Simulation summary

With r2SCAN+rVV10, harmonic, we obtain for Sr2OTe (P4/nmm) an ω_min at cell-doubling q-points (r2SCAN, negative if imaginary) of 29 cm-1, a highest q = 0 phonon frequency from the analytic part of the r2SCAN dynamical matrix of 402 cm-1, a r2SCAN-calculated lowest optical vibrational frequency at Γ (minus sign for imaginary modes) of 50 cm-1, an avg. phonon freq. (DFT, r2SCAN) of 167 cm-1, a r2SCAN ZPE of 31.0 meV atom⁻¹ and an ω_upper/ω_lower of the lowest phonon gap (r2SCAN, 1 if none) of 1.29. With r2SCAN+rVV10, harmonic, we obtain for La3ZnSn2 (Pnma) an ω_min at cell-doubling q-points (r2SCAN, negative if imaginary) of 25 cm-1, a highest q = 0 phonon frequency from the analytic part of the r2SCAN dynamical matrix of 177 cm-1, a r2SCAN-calculated lowest optical vibrational frequency at Γ (minus sign for imaginary modes) of 40 cm-1, an avg. phonon freq. (DFT, r2SCAN) of 102 cm-1, a r2SCAN ZPE of 19.0 meV atom⁻¹ and an ω_upper/ω_lower of the lowest phonon gap (r2SCAN, 1 if none) of 1.15. With r2SCAN+rVV10, harmonic, we obtain for TlPm2I2 (R-3m) an ω_min at cell-doubling q-points (r2SCAN, negative if imaginary) of 12 cm-1, a highest q = 0 phonon frequency from the analytic part of the r2SCAN dynamical matrix of 152 cm-1, a r2SCAN-calculated lowest optical vibrational frequency at Γ (minus sign for imaginary modes) of 50 cm-1, an avg. phonon freq. (DFT, r2SCAN) of 88 cm-1, a r2SCAN ZPE of 16.3 meV atom⁻¹ and an ω_upper/ω_lower of the lowest phonon gap (r2SCAN, 1 if none) of 1. With r2SCAN+rVV10, harmonic, we obtain for TiSe3 (P21/m) an ω_min at cell-doubling q-points (r2SCAN, negative if imaginary) of 14 cm-1, a highest q = 0 phonon frequency from the analytic part of the r2SCAN dynamical matrix of 336 cm-1, a r2SCAN-calculated lowest optical vibrational frequency at Γ (minus sign for imaginary modes) of 43 cm-1, an avg. phonon freq. (DFT, r2SCAN) of 168 cm-1, a r2SCAN ZPE of 31.2 meV atom⁻¹ and an ω_upper/ω_lower of the lowest phonon gap (r2SCAN, 1 if none) of 1.18. With r2SCAN+rVV10, harmonic, we obtain for defect chalcopyrite ZnGa2Te4 (I-4) an ω_min at cell-doubling q-points (r2SCAN, negative if imaginary) of 34 cm-1, a highest q = 0 phonon frequency from the analytic part of the r2SCAN dynamical matrix of 217 cm-1, a r2SCAN-calculated lowest optical vibrational frequency at Γ (minus sign for imaginary modes) of 61 cm-1, an avg. phonon freq. (DFT, r2SCAN) of 129 cm-1, a r2SCAN ZPE of 23.9 meV atom⁻¹ and an ω_upper/ω_lower of the lowest phonon gap (r2SCAN, 1 if none) of 1.13. With r2SCAN+rVV10, harmonic, we obtain for TaNbSe (P4/nmm) an ω_min at cell-doubling q-points (r2SCAN, negative if imaginary) of 23 cm-1, a highest q = 0 phonon frequency from the analytic part of the r2SCAN dynamical matrix of 225 cm-1, a r2SCAN-calculated lowest optical vibrational frequency at Γ (minus sign for imaginary modes) of 52 cm-1, an avg. phonon freq. (DFT, r2SCAN) of 160 cm-1, a r2SCAN ZPE of 29.8 meV atom⁻¹ and an ω_upper/ω_lower of the lowest phonon gap (r2SCAN, 1 if none) of 1. With r2SCAN+rVV10, harmonic, we obtain for AgMg2GaTe4 (I-42m) an ω_min at cell-doubling q-points (r2SCAN, negative if imaginary) of 30 cm-1, a highest q = 0 phonon frequency from the analytic part of the r2SCAN dynamical matrix of 264 cm-1, a r2SCAN-calculated lowest optical vibrational frequency at Γ (minus sign for imaginary modes) of 38 cm-1, an avg. phonon freq. (DFT, r2SCAN) of 139 cm-1, a r2SCAN ZPE of 25.8 meV atom⁻¹ and an ω_upper/ω_lower of the lowest phonon gap (r2SCAN, 1 if none) of 1.42. With r2SCAN+rVV10, harmonic, we obtain for CsAg2NbSe4 (Ama2) an ω_min at cell-doubling q-points (r2SCAN, negative if imaginary) of -12 cm-1, a highest q = 0 phonon frequency from the analytic part of the r2SCAN dynamical matrix of 316 cm-1, a r2SCAN-calculated lowest optical vibrational frequency at Γ (minus sign for imaginary modes) of 23 cm-1, a highest phonon frequency calculated with r2SCAN of 321 cm-1 and a largest imaginary phonon frequency (r2SCAN, given as negative, 0 if none) of -12 cm-1.